In1 Li3 O3 (No. 163) | r²SCAN | formation energy -1.95 eV per atom
Ag1 Ca1 Gd1 S3 (No. 15) | r2SCAN+rVV10 | largest atomic moment 6.95 μB | magnetisation 0.00 T | lead of parallel spins over the best other order -2 meV per magnetic atom
Cr3 Li3 O8 Si1 (No. 10) | r2SCAN+U | density 4.08 g/cm³ | energy above competing phases 52 meV/atom
KFe(SO4)2 (C2/m) | r2SCAN+U | largest atomic moment 4.04 μB | magnetisation 0.00 T | lead of parallel spins over the best other order -5 meV per magnetic atom
I1 O6 Sr1 Tl1 (No. 182) | r²SCAN | volume 15.4 Å³ per atom
Fe1 Ir5 Mn3 Sc1 (No. 109) | r²SCAN | largest atomic moment 3.62 μB | lead of parallel spins over the best other order -271 meV per magnetic atom
iron(II) oxide (No. 62) | r2SCAN+rVV10 | density 6.35 g/cm³ | energy above competing phases 179 meV/atom | cohesive energy 5.18 eV/atom | states at Fermi level 0.12 per eV per atom [observed: FeO (Fm-3m): cohesive energy 4.84 eV per atom; FeO (cubic, Fm-3m): density 5.7 g/cm³ (298 K)]
ThCuSn (I41md) | GGA-PBE | formation energy -0.44 eV per atom
O4 W2 Zn1 (No. 227) | r2SCAN+U | largest atomic moment 1.47 μB | magnetisation 0.00 T | lead of parallel spins over the best other order -385 meV per magnetic atom
N6 Ta1 Th2 V1 (No. 14) | r²SCAN | net magnetic moment 0.00 μB per atom
Br2 Cl13 Fe4 (No. 1) | r2SCAN+rVV10 | largest atomic moment 3.97 μB | magnetisation 0.00 T | size of the spin polarisation at Fermi level 0.0 % | lead of parallel spins over the best other order -4 meV per magnetic atom
CsNaFe2O4 (R-3) | r2SCAN+U | largest atomic moment 3.70 μB | magnetisation 0.00 T | lead of parallel spins over the best other order -319 meV per magnetic atom
B1 Mg2 Nb1 O6 (No. 146) | r2SCANh | calculated band gap 5.77 eV
Ba1 P2 Ru2 (No. 139) | r²SCAN | density 6.69 g/cm³ | cohesive energy 5.36 eV/atom | states at Fermi level 0.32 per eV per atom
Br1 Cl2 Y2 (No. 12) | r2SCAN+rVV10 | density 4.12 g/cm³ | energy above competing phases 9 meV/atom
Dy2 Sb4 Zn1 (No. 115) | r²SCAN | formation energy -0.78 eV per atom
N2 Na1 Nb1 (No. 194) | r2SCAN+rVV10 | volume 11.9 Å³ per atom
B1 Cl1 N2 Sr2 (No. 62) | r2SCAN+rVV10 | net magnetic moment 0.00 μB per atom
Pr1 Sb1 Te1 (No. 139) | GGA-PBE | density 7.00 g/cm³ | energy above competing phases 17 meV/atom | states at Fermi level 0.23 per eV per atom
Bi1 S3 Ta1 (No. 28) | r2SCAN+rVV10 | net magnetic moment 0.00 μB per atom
Be1 Sb1 Tl1 (No. 187) | r²SCAN | volume 26.3 Å³ per atom
cubic Rb2KYF6 | HSE | volume 20.8 Å³ per atom
Fe2Sc3B3O12 (Ia-3d) | r2SCAN+U | density 4.40 g/cm³ | energy above competing phases 107 meV/atom
Ba1 Mo1 Nb1 O6 Sr1 (No. 82) | r2SCAN+rVV10 | density 6.37 g/cm³ | cohesive energy 6.38 eV/atom | states at Fermi level 0.077 per eV per atom